Within PBEsol, orthorhombic YFeO3 (Pnma) is found to have a total magnetic moment per atom of 0.6 μB/atom.

WMo2Co2 (I4mm) was studied in HSE06, where its total magnetic moment per atom equals 0.5 μB/atom.